Calculations on the reaction C7H8N* + H* → toluidine at a full inhibitor layer of p-toluidine (bound by toluidine + OH* → C7H8N* + H2O; 4.2 per nm²) on a-HfO2 with a surface OH coverage of 6.7 per nm² (1.19 nm² cell) with transition-state theory on rev-vdW-DF2//r²SCAN+rVV10 (remark: r2SCAN+rVV10 missed its lab check on layers' densities and losses; one patch of a glass that a learned potential made) yield a log10 of the net rate per site in s⁻¹ at 150 °C, ignoring competing reactions of 4.8, a log10 of the net rate per site in s⁻¹ at 250 °C, ignoring competing reactions of 7.4, a log10 of the net rate per site in s⁻¹ at 350 °C, ignoring competing reactions of 8.8 and a log10 of the net rate per site in s⁻¹ at 450 °C, ignoring competing reactions of 9.4.